DFT results

According to HSE06 ΔSCF on r2SCAN geometries, the Ti–B complex (Ti_Mg–B_Mg) in rock-salt magnesium oxide (charge +3, atom: B with 3 O at 1.40 to 1.41 Å and 3 Mg at 2.44 Å, part of the defect) (remark: such values missed their lab check, which had only other elements) has a ΔEB(B 1s) relative to B_Mg (q = +1) of 0.56 eV.

According to r2SCAN ΔSCF on r2SCAN+rVV10 geometries, a B atom (in B2H5; bonded to 3 H and B, and to 3 Mo of the surface) of the adsorbed product of the step B2H6 → H* + B2H5* (B2H6 dissociates at its B-H bond) on bare Mo(110) (coverage 0.89 per nm²) (remark: not checked against measurements; the product may have lower forms) has a B 1s binding energy shift with respect to B bound to 4 H and another B in gaseous B₂H₆ (adsorbate-free surface's work function added) of -2.70 eV, a boron 1s binding energy shift excluding final-state relaxation (measured from B with 4 H and one B as bonded neighbours in B₂H₆ vapour, aligned to the vacuum level by adding the adsorbate-free work function) of 1.22 eV and a final-state part of ΔBE(B 1s) vs. B bonded to 4 H and B in B₂H₆(g) (work function Φ of the adsorbate-free surface added) of -3.92 eV.

According to HSE06 ΔSCF on r2SCAN geometries, the H–As complex (Hᵢ–As_B) in cubic boron arsenide in F4̄3m, No. 216 (charge +1, atom: B with 4 As at 2.06 to 2.08 Å, 3.4 Å from the defect) (remark: such values missed their lab check, which had only other elements; one k-point can split like atoms by about 0.3 eV) has a B 1s core-level shift (CLS) referenced to the ideal bulk crystal of 0.49 eV.